r²SCAN+rVV10 gives Cs2PoCl6 (Fm-3m) a net spin moment of 0.00 μ_B/atom.

r²SCAN+rVV10 predicts that EuSe₃ (P4̄2₁m) (remark: the magnetic order is undecided) has a net spin moment of 1.75 μ_B/atom.

r2SCAN meta-GGA predicts that CaCuN (P4₂/mmc) has a volumetric mass density of 4.31 g cm⁻³ and a signed distance to the hull of all other phases (positive above) of -65 meV per atom.

r2SCAN meta-GGA gives Sc₃Tl₂ (Immm) an E_f of -0.29 eV per atom.

r2SCAN meta-GGA predicts that Y₂Pt₅Au (Pbam) has an exothermicity of the N₂ uptake reaction of 1.42 eV per molecule and a N₂ mass uptake (step 1) of 0.7 %.

r²SCAN+D4 predicts that oxygen (O) (C2/m) has a V/N of 14.7 Å³ per atom.

r2SCAN meta-GGA gives ReOsAl₂ (P4/nmm) an E_f of -0.46 eV per atom.

DFT (PBE) predicts that mercuric fluoride (HgF₂) (P4/nmm) has an E_f of -1.35 eV per atom. When HgF2 (Fm-3m) is measured, the formation enthalpy is -422.58 kJ/mol (298 K).

r2SCAN meta-GGA gives Sr₃Al₂P₄ (C2/c) a V/N of 24.9 Å³ per atom.

r2SCAN meta-GGA gives CuRhSe₄ (P2₁/c) a net spin moment of 0.00 μ_B/atom.

r2SCAN meta-GGA gives CrRe3B2 (Fmm2) a V/N of 11.0 Å³ per atom.

r²SCAN+rVV10 predicts that AgSrTeF (P4/nmm) has an E_f of -2.17 eV per atom.